Within RPBE, the aluminum-lithium pair (Al(Ge)–Liᵢ) in Ge-I (C_3v configuration in the 0 charge state, lattice constants fixed at measured values) is found to have a defect bond length d_Li-Al from a single-k-point calculation in the 64-site supercell of 2.549 angstrom and an average Al–Ge bond length (4 bonds of the defect Al, 64-site supercell, single k-point) of 2.455 angstrom.